crystal & symmetry & system & method & remark & E$_{vac}$ − E$_{VBM}$ [eV] & measured \\
\hline
BaTe & - & (110) film, about 10 Å thick, with Pb for the outermost Ba & PBE0@PBE & - & 6.00 & - \\
(010)-oriented Al$_{4}$PAs$_{2}$Sb surface & Cm & d$_{slab}$ = 8.1 Å & HSE & - & 5.74 & - \\
(010)-oriented In$_{3}$GaP$_{4}$ surface & Cm & d$_{slab}$ = 4.1 Å & r²SCAN & - & 5.83 & - \\
Hg3ZnSe2Te2 & Cm & (010) surface, 10.9 Å film & GGA-PBEsol & - & 5.08 & - \\
(0001)-oriented α-quartz SiO$_{2}$ surface & - & d$_{slab}$ = 5.5 Å & r2SCAN+D4 & - & 8.59 & SiO2 (amorphous): ionisation energy 9.4 eV \\
3R-InSe & - & ultrathin sheet, 2 ML & DFT-LDA & - & 5.70 & - \\
(010)-oriented Y$_{4}$InN$_{5}$ surface & Immm & d$_{slab}$ = 9.7 Å & GGA-PBE & - & 3.47 & - \\
r-BN & - & ultrathin sheet, 2 ML & GGA-PBEsol & doubtful & 5.94 & - \\